Simulation summary

compound; case; method; remark; result
AlN; nearest-neighbor N_i–Ge_Al pair, net charge +1, electron spin 1/2, roughly Cs local symmetry; DD-PBE0 on HSE06 geometries; -; "spin population summed over all Al atoms 0.07 electrons; spin population summed over all Ge atoms 0.00 electrons; spin population summed over all N atoms 0.94 electrons"
sapphire (Al2O3); nearest-neighbor V_Al–Zn_Al pair, q = -1, S = 3/2, approximately C1 symmetry; PBEsol on HSE06 geometries; the ground state is unsure; "spin population summed over all Al atoms -0.01 electrons; spin population summed over all O atoms 2.93 electrons; spin population summed over all Zn atoms 0.08 electrons"